compound  space group  case  method  remark  result
InGaPSb  Cm  (010) surface, 6.3 Å film  MS-B86bl  -  VBM depth below vacuum 4.92 eV
PdGaF6  No. 2  neutral gallium monovacancy (V_Ga), 32-atom cell, from the pure elements  SevenNet-0 (machine-learned potential)  -  E_form 7.59 eV
Sc2RuSn  P4/mmm  -  vdW-DF-cx  doubtful  D(E) averaged from about 0.2 eV below to about 0.2 eV above E_F 0.340 states/eV per atom
Zr5Si4  No. 193  substitutional indium on the silicon site (In_Si) (13-fold site), 1 in 16  HSE06 hybrid DFT  -  D(E) averaged from about 0.4 eV below to about 0.4 eV above E_F 0.429 states/eV per atom
MnFeBr4  No. 166  substitutional selenium on the bromine site (Se_Br) (next to 3 Mn), 1 in 16  rVV10  -  energy of substitution 1.46 eV
CaPdBi  No. 62  -  r2SCAN meta-GGA  -  D(E) averaged from about 0.4 eV below to about 0.4 eV above E_F 0.442 states/eV per atom
Pb4MgSe4S  No. 79  -  DFT (PBEsol)  -  orientationally averaged effective hole mass (harmonic average) 0.202 m₀; energy of mixing ΔE_mix (reference states: Pb4MgS5 and Pb4MgSe5, both in space group I4) -1.708 meV/atom
FePt8(110)  No. 139  11.7 Å film  DFT (PBEsol)  -  WF 5.60 eV
Ti4C3As  No. 194  -  DFT (PBEsol)  -  formation energy from the elements -0.96 eV/atom
LaAg5Zn7  No. 5  neutral silver monovacancy (V_Ag) (site 1 of 3), 26-atom cell, from the pure elements  PET-OMat-S (machine-learned potential)  -  E_form 0.43 eV
chalcopyrite CuAlSe2  I-42d  Ir substituting for Al, 1 in 10  HSEsol  -  net spin magnetic moment per cell 2 μ_B; maximum atom-resolved spin moment 1.052 μ_B
NaYIn2I6  No. 146  -  DFT (PBEsol)  -  theoretical width of the largest electronic gap close to E_F 2.369 eV; theoretical HOMO-LUMO gap 2.369 eV
NaFeGe2O6 pyroxene(110)  -  13.1 Å film  PET-OMat-S (machine-learned potential)  not the ground state  surface energy γ 0.57 J m-2
CaCuP2  No. 63  -  DFT (PBEsol)  -  D(E) averaged from about 0.2 eV below to about 0.2 eV above E_F 0.251 states/eV per atom
Na2AcYS4  No. 10  substitutional phosphorus on the sulfur site (P_S) (next to 2 Ac, 3 Na and 1 Y), 1 in 16  DD-r2SCANH  -  theoretical HOMO-LUMO gap 1.795 eV; net spin magnetic moment per cell 1 μ_B
ordered Cd0.75Zn0.25S0.5Te0.5  No. 6  substitutional arsenic on the sulfur site (As_S) (next to 4 Cd), 1 in 8  HSE06 hybrid DFT  doubtful: it includes the strain energy of another functional's geometry  energy of substitution 2.33 eV